Calculated properties

At the r2SCAN+rVV10 level, monoclinic P2 Se6 Sr2 (P2_1/c, #14) shows a change of the mean refractive index with pressure of 43.33 10⁻³ per GPa, a largest stress-optic coefficient of 27.6 per TPa, a largest acousto-optic figure of merit for longitudinal sound of 82.5 10⁻¹⁵ s³/kg and a largest Brillouin figure n⁷p²/ρv of 2079 10⁻⁹ m² s/kg. According to r2SCAN+rVV10, CsAg3S2 (P-3m1) has a change of the mean refractive index with pressure of 112.85 10⁻³ per GPa, a largest stress-optic coefficient of 145.7 per TPa, a largest acousto-optic figure of merit for longitudinal sound of 621.54 10⁻¹⁵ s³/kg and a largest Brillouin figure n⁷p²/ρv of 1318.1 10⁻⁹ m² s/kg. At the r2SCAN+rVV10 level, monoclinic O4 P1 Sb1 (P2_1/m, #11) shows a change of the mean refractive index with pressure of 19.56 10⁻³ per GPa, a largest acousto-optic figure of merit for longitudinal sound of 32.8 10⁻¹⁵ s³/kg and a largest Brillouin figure n⁷p²/ρv of 497.2 10⁻⁹ m² s/kg. According to r2SCAN, rhombohedral Cs1 H3 Se10 Si4 (R3, #146) has a change of the mean refractive index with pressure of 145.82 10⁻³ per GPa, a largest stress-optic coefficient of 96.86 per TPa, a largest acousto-optic figure of merit for longitudinal sound of 379.89 10⁻¹⁵ s³/kg and a largest Brillouin figure n⁷p²/ρv of 1479.3 10⁻⁹ m² s/kg.